Task: estimate the HSE result for yttrium replacing palladium in L12 VPd3 (site fraction 1/24) (remark: doubtful: the cells may be in different spin or electronic states, so their differences needn't come from the stated change).
Answer: mean density of states in a window of roughly ±0.4 eV centred on EF 0.294 states/eV per atom and spin polarization near the Fermi level 30.92 %

Task: estimate the r²SCAN result for a neutral vanadium vacancy defect in vanadium molybdenum boride V2MoB6 (P6/mmm) (54 atoms/cell).
Answer: mean density of states in a window of roughly ±0.4 eV centred on EF 0.381 states/eV per atom

Q: What does HSE give for palladium replacing iridium (14-fold site) in Zr-Ir compound Zr3Ir4 (R-3) (site fraction 1/16)?
A: The mean density of states in a window of roughly ±0.4 eV centred on EF is 0.430 states/eV per atom.

Q: What does GGA-PBEsol give for neutral antisite ruthenium on the gallium sublattice in Ru-Ga compound RuGa (P4/mmm) (-1.5% biaxial strain in the (001) plane, 32-atom supercell)?
A: The mean density of states in a window of roughly ±0.4 eV centred on EF is 0.891 states/eV per atom.

Task: estimate the r2SCAN+SOC result for Pb substituting for Ag in Ba4AgIn (P4/mmm) (1 in 4).
Answer: mean density of states in a window of roughly ±0.4 eV centred on EF 0.894 states/eV per atom

Task: estimate the GGA-PBEsol result for neutral antisite titanium on the tellurium sublattice (next to 3 Hf) in a sheet of Hf2TiSe2Te4 (27 atoms/cell).
Answer: mean density of states in a window of roughly ±0.4 eV centred on EF 0.579 states/eV per atom

Task: estimate the r²SCAN result for a neutral aluminum vacancy defect (next to 9 Al, 1 Rh and 1 Ru) in Ru-Rh-Al compound RuRhAl12 (Amm2) (28 atoms/cell).
Answer: mean density of states in a window of roughly ±0.4 eV centred on EF 0.273 states/eV per atom

Q: What does r²SCAN give for a neutral Al vacancy (site 2 of 3) in Y2Pd3AgAl4 (P-4m2) (30-atom cell)?
A: The mean density of states in a window of roughly ±0.4 eV centred on EF is 0.560 states/eV per atom.

Q: What does r²SCAN give for a neutral Ir vacancy in ZrTaIr2 (P4/mmm) (32-atom cell)?
A: The mean density of states in a window of roughly ±0.4 eV centred on EF is 0.671 states/eV per atom.

Q: What does optPBE-vdW give for aluminum replacing magnesium (12-fold site) in Sr-Mg-Zn compound SrMg6Zn4 (P-6m2) (site fraction 1/18)?
A: The mean density of states in a window of roughly ±0.4 eV centred on EF is 0.369 states/eV per atom.

Task: estimate the HSE result for the hafnium zirconium nitride Hf5Zr2N2 (C2/m).
Answer: mean density of states in a window of roughly ±0.4 eV centred on EF 0.637 states/eV per atom

Q: What does DFT-LDA give for a neutral iridium vacancy defect in Hf-Ir-Rh-Sn compound HfIrRhSn (I-4m2) (32 atoms/cell) (remark: doubtful: the average over energy may be far from the value at the Fermi level itself, and can even change the other way)?
A: The mean density of states in a window of roughly ±0.4 eV centred on EF is 0.371 states/eV per atom.

Task: estimate the r2SCAN+SOC result for Sn substituting for Ga (site 2 of 3) in MgLa2Zn3Ga4 (C222) (1 in 12).
Answer: mean density of states in a window of roughly ±0.4 eV centred on EF 0.304 states/eV per atom

Task: estimate the MS-B86bl result for the Mg-Ni compound Mg5Ni (P-62m).
Answer: mean density of states in a window of roughly ±0.4 eV centred on EF 0.430 states/eV per atom

Task: estimate the OFR2 result for the iron gallium nitride Fe6Ga2N (P4/mmm).
Answer: mean density of states in a window of roughly ±0.4 eV centred on EF 0.731 states/eV per atom, spin polarization near the Fermi level -20.83 % and largest atomic spin magnetic moment 2.488 Bohr magnetons

Q: What does HSE give for neutral antisite zinc on the cobalt sublattice in Y-Co-Zn compound YCo2Zn10 (C2/m) (26 atoms/cell)?
A: The mean density of states in a window of roughly ±0.4 eV centred on EF is 0.269 states/eV per atom, the spin polarization near the Fermi level is -8.80 %, the total magnetic moment per cell is 5.698 Bohr magnetons and the largest atomic spin magnetic moment is 1.908 Bohr magnetons.

Task: estimate the BLYP result for Ti6Pb2O (P-3m1).
Answer: mean density of states in a window of roughly ±0.4 eV centred on EF 1.065 states/eV per atom

Q: What does r²SCAN give for a neutral Sc-on-Rh antisite (14-fold site) in Sc3Rh4Cu (R-3m) (32-atom cell)?
A: The mean density of states in a window of roughly ±0.4 eV centred on EF is 0.408 states/eV per atom.

Q: What does HISS give for neutral antisite yttrium on the tin sublattice in Y-Co-Sn compound Y6CoSn2 (P31m) (27 atoms/cell)?
A: The mean density of states in a window of roughly ±0.4 eV centred on EF is 0.754 states/eV per atom.

Q: What does DFT-LDA give for the Ru-Pt-Cu-Al compound RuPt2CuAl8 (P422)?
A: The mean density of states in a window of roughly ±0.4 eV centred on EF is 0.424 states/eV per atom.

Task: estimate the GGA-PBEsol result for lead replacing niobium (site 1 of 3) in TaNb6C2N5 (P-6m2) (5.56% Pb doping).
Answer: mean density of states in a window of roughly ±0.4 eV centred on EF 0.379 states/eV per atom

Task: estimate the r²SCAN result for In substituting for Ta (11-fold site) in Ta5Si3 (Fmmm) (1 in 20).
Answer: mean density of states in a window of roughly ±0.4 eV centred on EF 0.331 states/eV per atom

Q: What does GGA-PBEsol give for Nb5W3 (Cmmm)?
A: The mean density of states in a window of roughly ±0.4 eV centred on EF is 0.891 states/eV per atom, the isotropic shear modulus μ (Hill approximation) is 63.91 GPa, the Young's modulus E in the Hill approximation is 175.5 GPa, the highest Γ-point phonon frequency of the simulation cell is 260.8 cm^-1, the Poisson's ratio (Voigt–Reuss–Hill average) is 0.373 and the longitudinal wave speed cL in a polycrystal is 4.995 km s⁻¹.

Task: estimate the r2SCAN+SOC result for a neutral H interstitial in Ir4Ga3Al (P4/mmm) (32-atom cell).
Answer: mean density of states in a window of roughly ±0.4 eV centred on EF 0.282 states/eV per atom

Task: estimate the GGA-PBEsol result for HfZrRh2Cu2Zn2 (C222).
Answer: mean density of states in a window of roughly ±0.4 eV centred on EF 0.576 states/eV per atom and mixing enthalpy with respect to I-4m2 HfRhCuZn and I-4m2 ZrRhCuZn 0.165 meV/atom

Q: What does r2SCAN+rVV10 give for zinc replacing nickel in Heusler LiNi2Ge (site fraction 1/16)?
A: The mean density of states in a window of roughly ±0.4 eV centred on EF is 0.537 states/eV per atom.

Q: What does r2SCAN-L give for a neutral oxygen vacancy defect (3-fold site) in rubidium oxide RbO8 (C2/m) (36 atoms/cell) (remark: doubtful: the average over energy may be far from the value at the Fermi level itself, and can even change the other way)?
A: The mean density of states in a window of roughly ±0.4 eV centred on EF is 0.423 states/eV per atom.

Task: estimate the OFR2 result for germanium replacing aluminum in FeSi-type PtAl (site fraction 1/16).
Answer: mean density of states in a window of roughly ±0.4 eV centred on EF 0.128 states/eV per atom

Q: What does GGA-PBEsol give for neutral antisite vanadium on the germanium sublattice in V6Ge2P (P31m) (27 atoms/cell)?
A: The mean density of states in a window of roughly ±0.4 eV centred on EF is 0.793 states/eV per atom.

Q: What does HSE give for a neutral cobalt vacancy defect in Cr-Co-Ga compound CrCo2Ga (P4/mmm) (32 atoms/cell)?
A: The mean density of states in a window of roughly ±0.4 eV centred on EF is 0.481 states/eV per atom.

Q: What does HSE give for Zr2Rh3Si (R-3m)?
A: The mean density of states in a window of roughly ±0.4 eV centred on EF is 0.447 states/eV per atom.

Q: What does r2SCAN+D3(BJ)-ATM give for the Ca-Au-Zn compound CaAu6Zn6 (C2/m)?
A: The mean density of states in a window of roughly ±0.4 eV centred on EF is 0.276 states/eV per atom.